DFT results

When AlIn2P2As (I-4m2) is calculated with DFT-LDA, the calculated minimum direct energy gap is 0.906 eV. When Ba2SeH2 (I4/mmm) is calculated with HSE06 hybrid DFT, the calculated minimum direct energy gap is 2.977 eV, the arithmetic mean of the Voigt and Reuss shear moduli is 17.34 GPa, the aggregate Young's modulus Y (VRH) is 44.75 GPa, the elastic stiffness coefficient c11 is 79.37 GPa, the elastic stiffness coefficient c12 is 11.01 GPa and the elastic stiffness coefficient c13 is 19.12 GPa.